Simulation summary

formula	space group	system	theory	remark	result
MgZn7Se8	Pm	-	SevenNet-l3i5 (machine-learned potential)	-	formation energy -0.77 eV/atom
Al4TeSeS2	Pm	-	rSCAN	-	hole mass (harmonic mean over directions) 0.961 m_e
CsSnCl2Br perovskite	P4/mmm	+3% biaxial strain in the (001) plane	SCAN	-	energy relative to the unstrained cell 11.33 meV/atom; mean in-plane stress, positive in tension 1.645 GPa
WMo	Cmmm	+2.4% biaxial strain in the (100) plane, other dimensions held	CHGNet 0.3.0 (machine-learned potential)	without LO-TO splitting	highest zone-center phonon frequency 95 cm-1